Simulation summary

When a titanium-for-silicon substitution in β-Si3N4 (using elemental reference phases for the atomic chemical potentials) is calculated with rev-vdW-DF2 with HSE06 band edges (remark: not checked against measurements), the defect formation enthalpy with the Fermi energy at midgap is 0.26 eV and the thermodynamically stable charge state at EF = E_VBM + Eg/2 is 0.00 e.
When the reaction H2O2 + GeH(GeH3)(SiH3)2 → H2O + GeH(SiH3)2(OGeH3) in aqueous solution (pure water as a continuum only, non-dissociated solutes at 1 mol/L) is calculated with DLPNO-CCSD(T)/CBS//B3LYP-D4 plus ωB97M-V/SMD solvation (remark: checked against only a few measurements), the change in Gibbs energy on reaction at 25 °C is -334.6 kJ mol⁻¹.